DFT results

According to r2SCAN meta-GGA, TaMoH$_{3}$ in P4/nmm has a density of 11.21 g/cc, an energy relative to the most stable decomposition products of 75 meV/atom, an energy of cohesion of 4.15 eV atom⁻¹ and a total DOS at the Fermi energy of 0.38 per eV per atom.